First-principles data

* Co₂Ag₃Al₃ (No. 123), pressurized to 5 GPa: SCAN+rVV10 calculated band gap 0.00 eV